First-principles data

Crystal, Space group, Method, Average volume per atom [Å3/atom]
Ti4Co3IrSb4, #215, DFT-PBEsol, 17.1
ordered Zr0.5Ti0.5PtSi, #160, SevenNet-0+D3(BJ) (machine-learned potential), 17.7